Computed values

Within r2SCAN meta-GGA, Ir$_{\mathrm{i}}$ in α-Al$_{2}$O$_{3}$ (space group No. 167) (N↑ − N↓ equivalent to 0 μB at q = +3 and 1 μB at q = +2, higher-lying local minimum at q = +2) (remark: the same atoms are lower as another defect) is found to have a total mass-weighted distortion ΔQ (+3/+2) of 2.06 amu^½ Å and a maximum atomic displacement between charge states +3 and +2 of 0.24 angstrom.
gaseous GaCl3(NHMe2) (name: trichloro(dimethylamine)gallium) was studied in r²SCAN-D4//ωB97X-D3(BJ) (remark: not checked against measurements), where its ionization energy without geometry relaxation equals 10.08 eV, its IE_ad (cation made up of loosely associated fragments) equals 9.13 eV, its adiabatic electron affinity equals 0.68 eV and its vertical detachment energy of the anion equals 2.43 eV.
the gas-phase dissociative electron attachment e⁻ + Sb(OMe) → Sb + OCH3⁻ was studied in PBE0-D3(BJ)//ωB97X-D3(BJ) (remark: not checked against measurements), where its thermochemical threshold E$_{th}$(0 K) equals 1.01 eV.
the gas-phase dissociative electron attachment e⁻ + c-C4F7 → C4F6⁻ (SMILES FC1(F)[C]C(F)(F)C1(F)F) + F (parent molecule: heptafluorocyclobutyl radical) was studied in r²SCAN-D4//ωB97X-D3(BJ) (remark: not checked against measurements), where its thermochemical threshold E$_{th}$(0 K) equals 2.27 eV.
Cr$_{\mathrm{Ga}}$ in InGaZnO$_{4}$ (space group No. 10) (chemically ordered cations, lowest-energy relaxed structure in each charge state) was studied in HSE06 hybrid DFT (remark: the supercell may bias an open shell's anisotropy; not checked against measurements), where its thermodynamic transition level ε(+2/+1) relative to the valence band maximum at a hydrostatic volumetric strain of -1.5% equals 0.381 eV, its thermodynamic transition level ε(+2/+1) relative to the valence band maximum at a hydrostatic volumetric strain of +1.5% equals 0.506 eV, its (+2/+1) charge transition level above the VBM at -2% biaxial strain in the (001) plane equals 0.506 eV, its (+2/+1) charge transition level above the VBM at +2% biaxial strain in the (001) plane equals 0.395 eV, its Fermi level above E$_{V}$ at which the stable charge state changes between +2 and +1, at -1% strain under uniaxial stress along [100] equals 0.433 eV and its Fermi level above E$_{V}$ at which the stable charge state changes between +2 and +1, at +1% strain under uniaxial stress along [100] equals 0.454 eV.
the Si–N bond-breaking reaction of Si(NH$_{2}$)$_{3}$-NH$_{2}$ (a cluster representing silicon nitride) with HF and acetic acid in water (reactants plus 3 explicit H2O, preformed etchant complex conc. 1 M, associative mechanism) was studied in ωB97M-V/SMD//B3LYP-D4 (remark: this method missed its lab check; ωB97M-V's Si-N barriers are far below those from measured etch rates), where its gas-phase electronic contribution to ΔG‡ at 25 °C equals 59.3 kJ/mol, its contribution of implicit solvation to the free energy of activation at 25 °C equals -29.9 kJ/mol, its zero-point energy contribution to the Gibbs free energy of activation at 25 °C equals 2.9 kJ/mol, its thermal enthalpy correction to ΔG‡ (excluding ZPE) at 25 °C equals -4.7 kJ/mol and its entropic barrier −TΔS‡ at 25 °C equals 11.7 kJ/mol.
A Ga atom (neighbours O at 1.82, 1.92 and 1.95 Å; H at 1.95 Å; nearest metal Zn at 2.70 Å; 1.69 Å from the defect) with the most spin in its sphere at an O vacancy holding one H (charge 0; as H on metal; the missing O was bonded to 2 Ga and 1 Zn; nearest metals Ga at 1.7 Å, Zn at 1.9 Å, Ga at 1.9 Å, Ga at 2.9 Å and Zn at 3.5 Å) in amorphous indium gallium zinc oxide with an atomic ratio of In:Ga:Zn = 1:3:2 was studied in HSE06 on r²SCAN geometries (remark: not checked against measurements; a learned potential made the glass; this method's Ga and In couplings were 30 to 70% too small in two measured radicals; the isotropic part lacks core polarization; this form is never the stable one in HSE06), where its A$_{iso}$(⁶⁹Ga) equals 2351 MHz, its ⁶⁹Ga hyperfine tensor eigenvalue closest to zero equals 2281 MHz, its principal ⁶⁹Ga hyperfine coupling constant of intermediate magnitude equals 2285 MHz and its largest-magnitude principal component of the gallium-69 hyperfine interaction equals 2487 MHz.
An O atom (of a hydroxyl; neighbours In at 2.13 Å (which has 5 O), In at 2.25 Å (6 O), In at 2.53 Å (6 O); H at 0.978 Å; 0.98 Å from the defect) at interstitial H (charge +1; as a hydroxyl; nearest metals In at 2.4 Å, In at 2.6 Å, In at 2.7 Å, Zn at 2.7 Å and In at 3.1 Å) in amorphous indium gallium zinc oxide with an atomic ratio of In:Ga:Zn = 4:1:1 (1 eV broadening applied, energy calibrant: measured ZnO peak) was studied in r²SCAN with half a core hole (remark: such values missed their lab check; a learned potential made the glass), where its O K-edge absorption onset at a cross section of 0.25 Mb equals 532.99 eV, its O K-edge XAS centroid (528–548 eV) equals 539.76 eV, its O K-edge XANES peak energy (peak 1 of 3) equals 535.5 eV, its O K-edge absorption peak energy (2nd of 3 peaks) equals 538.9 eV and its energy position of peak 3 of 3 in the O K-edge absorption spectrum equals 545.4 eV.
Within scalar-relativistic LDA, the B–Ag pair (neutral atoms, isolated) (state: lowest found, energy reference: free atoms) (remark: not checked against measurements) is found to have an interatomic potential at 1.5 Å of -0.143 eV, an interatomic potential at 1.6 Å of -1.479 eV and an interatomic potential at 1.8 Å of -2.721 eV.
the surface reaction Sc(C$_{2}$H$_{5}$)Br$_{2}$(ads) + H(ads) → ScBr$_{2}$(ads) + C$_{2}$H$_{6}$(ads) on Al/Sc-terminated Al$_{3}$Sc(111) was studied in harmonic transition-state theory on r²SCAN+rVV10//rev-vdW-DF2 (remark: the same calculation in rev-vdW-DF2 missed its lab check on barriers; the saddle is only one stage's, and another may be higher; DFT didn't follow the whole path), where its lg(k$_{f}$/s⁻¹) at 200 °C, site-normalised, unit coverages equals 5.0, its lg(k$_{f}$/s⁻¹) at 300 °C, site-normalised, unit coverages equals 6.5, its lg(k$_{f}$/s⁻¹) at 400 °C, site-normalised, unit coverages equals 7.5 and its log10 of the reverse reaction rate per site in s⁻¹ at unit coverages and 300 °C equals 7.1.
Within r2SCAN meta-GGA, Co at the coincidence interface of Cu(111) with N-terminated TiN(111) (one solute atom per 0.66 nm², matched at 4:3 surface cells, rotated by 30°, TiN strained by -2.4% and -2.4%) (remark: this method missed its lab check; an idealized interface, with no sites tried inside the TiN) is found to have a Rice-Wang embrittlement energy per solute atom, signed negative for embrittlers and positive for cohesion enhancers, solute ending up on the TiN fracture surface of -0.89 eV and a W$_{sep}$(segregated) − W$_{sep}$(clean) per unit area, solute on the TiN fracture surface of -0.21 J/m2.
Within HSE06 ΔSCF on r²SCAN+rVV10 geometries, a surface Zn atom (bonded to 4 O; 1.3 Å below the adsorbate-free surface's top heavy atom; one of 2 alike) beside the adsorbed product of the step O-H* + AlCl3 → O-AlCl2* + HCl on hydroxylated wurtzite ZnO(0001) (5.6 bridging OH/nm²) (adsorption density 0.92 nm⁻²) (remark: its lab check passed, but had no case like this; the slab has an unscreened polarization field; the slab's own field lowers the top's lines by roughly 0.2 eV against the substrate's; its calibration, in a metal, may not carry over; the product may have lower forms) is found to have a Zn 2p3/2 core-electron binding energy (CEBE) from the adsorbate-free substrate's vacuum level on a scale anchored to one measured line of 1024.55 eV.
rutile TiO2 with 1 Zn for Ti and 1 O vacancy in 16 formula units (lowest arrangement found, stress-free, space group Cm, the ideal rutile cell's axes a ≤ b) was studied in PBEsol on r²SCAN+rVV10 geometries (remark: not checked against measurements), where its mean Z*$_{aa}$(O) equals -2.92 e, its mean O BEC along b equals -2.92 e and its average Born effective charge of O along the c axis equals -3.56 e.
Within harmonic transition-state theory on RPBE//rev-vdW-DF2, the reaction C2* → 2 C* on N-terminated ε-TaN(10-11) (remark: a much lower path may exist) is found to have a decadic logarithm of the forward rate coefficient in s⁻¹ at 200 °C of -20.8, a decadic logarithm of the forward rate coefficient in s⁻¹ at 300 °C of -14.9, a decadic logarithm of the forward rate coefficient in s⁻¹ at 400 °C of -10.8 and a log10 of the reverse reaction rate per site in s⁻¹ at unit coverages and 300 °C of -6.9.
the gas-phase dissociative ionization e⁻ + HfHF2 → HfF2 + H⁺ + 2 e⁻ was studied in r²SCAN-D4//ωB97X-D3(BJ) (remark: not checked against measurements; the spin-orbit correction may lower a closed shell slightly too much), where its thermochemical threshold E$_{th}$(0 K) equals 16.74 eV.
ZrCl4 adsorbed on bare Si(100), with buckled dimers (p(2×2)) (coverage 0.85 per nm², reacted: split into ZrCl2 (on Si) and 2 × Cl (on Si), 2 Zr-Cl bonds opened) was studied in HSE06-D3//r²SCAN+rVV10 (remark: the same calculation in r2SCAN+rVV10 missed its lab check; other products may be lower), where its reactive adsorption energy E$_{ads}$ vs. gas-phase adsorbate (more negative = stronger binding) equals -2.81 eV.